Calculations on the (110) Au3 Ca2 Pd2 surface in C2/m, No. 12 (t_film = 12.0 Å) with LDA yield an electronic DOS in a window of about ±0.2 eV centered on the Fermi energy of 0.325 states/eV per atom. Calculations on the (110) Al4 Co1 Rh5 surface in P4/mmm, No. 123 (t_film = 6.3 Å) with HSE06 yield an electronic DOS in a window of about ±0.2 eV centered on the Fermi energy of 0.271 states/eV per atom, a near-E_F spin polarization of -9.32 % and a largest single-site spin moment (m_max) of 2.534 μB. Calculations on the (010) O4 W1 Y1 surface in Cmmm, No. 65 (t_film = 6.9 Å) with r2SCAN yield an electronic DOS in a window of about ±0.2 eV centered on the Fermi energy of 0.647 states/eV per atom. Calculations on the (100) surface of Y5SnSe4 in I4/m (9.2 Å film) with r2SCAN (remark: doubtful) yield an electronic DOS in a window of about ±0.2 eV centered on the Fermi energy of 0.363 states/eV per atom. Calculations on a film with its surfaces parallel to the (10-10) planes of Al1 In1 Pt4 Y2 (≈8 Å thick, Pt → Ag substitution at the outermost Pt sites) with PBEsol yield an electronic DOS in a window of about ±0.2 eV centered on the Fermi energy of 0.577 states/eV per atom. With r2SCAN, we obtain for the (010) surface of MgRh2Zn3 in P21/m (4.0 Å film) (remark: doubtful) an electronic DOS in a window of about ±0.2 eV centered on the Fermi energy of 0.452 states/eV per atom. With vdW-DF-cx, we obtain for the (11-20) surface of Ag3Cu in R-3m (7.0 Å film) an electronic DOS in a window of about ±0.2 eV centered on the Fermi energy of 0.274 states/eV per atom. With HSE06, we obtain for the (0001) La2 Pd6 Zn1 surface in P-3m1, No. 164 (t_film = 11.7 Å) an electronic DOS in a window of about ±0.2 eV centered on the Fermi energy of 0.156 states/eV per atom. With HSE06, we obtain for the (010) surface of TiAlNb2C4 in C2/m (7.7 Å film) an electronic DOS in a window of about ±0.2 eV centered on the Fermi energy of 0.226 states/eV per atom. Calculations on the (010) Ca1 N6 Zr5 surface in C2/m, No. 12 (t_film = 9.7 Å) with LDA (remark: doubtful) yield an electronic DOS in a window of about ±0.2 eV centered on the Fermi energy of 0.349 states/eV per atom. Calculations on the (110) surface of MnAu2Sn6 in Immm (11.1 Å film) with r2SCAN yield an electronic DOS in a window of about ±0.2 eV centered on the Fermi energy of 0.439 states/eV per atom, a near-E_F spin polarization of -9.44 % and a largest single-site spin moment (m_max) of 4.085 μB. With LDA, we obtain for Co1 Fe2 Ni1 in R3m, No. 160 an electronic DOS in a window of about ±0.2 eV centered on the Fermi energy of 1.240 states/eV per atom, an average v_F of 2.251 10⁵ m/s, a near-E_F spin polarization of -55.67 % and a largest single-site spin moment (m_max) of 2.476 μB. Calculations on the (100) Co1 Rh1 Si2 Sr1 surface in I-4m2, No. 119 (t_film = 4.0 Å) with r2SCAN yield an electronic DOS in a window of about ±0.2 eV centered on the Fermi energy of 0.701 states/eV per atom. Calculations on Cr1 V3 W1 in C2/m, No. 12 with PBEsol yield an electronic DOS in a window of about ±0.2 eV centered on the Fermi energy of 1.013 states/eV per atom, a Voigt–Reuss–Hill shear modulus of 65.33 GPa, a Young's modulus E in the Hill approximation of 179.4 GPa, a ν_VRH of 0.373, a polycrystalline longitudinal sound velocity of 5.715 km/s and an aggregate shear-wave velocity V_S of 2.575 km/s. With PBEsol, we obtain for the (110) surface of SrZrPt2 in P4/mmm (12.0 Å film) an electronic DOS in a window of about ±0.2 eV centered on the Fermi energy of 0.635 states/eV per atom. Calculations on the (001) surface of Ti2Ni3 in Cmcm (4.3 Å film) with PBEsol yield an electronic DOS in a window of about ±0.2 eV centered on the Fermi energy of 0.960 states/eV per atom. Calculations on a film with its surfaces parallel to the (110) planes of Mg2 Rh1 (≈11 Å thick, Mg → Al substitution at the outermost Mg sites) with r2SCAN yield an electronic DOS in a window of about ±0.2 eV centered on the Fermi energy of 0.570 states/eV per atom. Calculations on the (010) surface of Ag6ZnGa5 in C2/m (13.1 Å film) with LDA yield an electronic DOS in a window of about ±0.2 eV centered on the Fermi energy of 0.339 states/eV per atom. Calculations on CoTeS in P3m1 with rMS-RPBEl yield an electronic DOS in a window of about ±0.2 eV centered on the Fermi energy of 0.444 states/eV per atom and an average v_F of 5.453 10⁵ m/s. Calculations on the (110) Bi4 Se1 Y5 surface in I4/m, No. 87 (t_film = 13.7 Å) with PBEsol yield an electronic DOS in a window of about ±0.2 eV centered on the Fermi energy of 0.271 states/eV per atom. With r2SCAN, we obtain for the (110) surface of YHf4Ru5 in P4/mmm (6.9 Å film) an electronic DOS in a window of about ±0.2 eV centered on the Fermi energy of 0.832 states/eV per atom. Calculations on the (100) Ga2 Ti5 Zn1 surface in I4/mmm, No. 139 (t_film = 7.9 Å) with r2SCAN yield an electronic DOS in a window of about ±0.2 eV centered on the Fermi energy of 1.072 states/eV per atom. Calculations on the (10-10) surface of La3CoAl3Sn2 in P-62m (19.2 Å film) with HSE06 yield an electronic DOS in a window of about ±0.2 eV centered on the Fermi energy of 0.395 states/eV per atom. Calculations on a film with its surfaces parallel to the (010) planes of Au1 Pd6 Zn2 (~11 Å thick ({001} of the parent tetragonal lattice)) with HSE06 (remark: doubtful) yield an electronic DOS in a window of about ±0.2 eV centered on the Fermi energy of 0.353 states/eV per atom.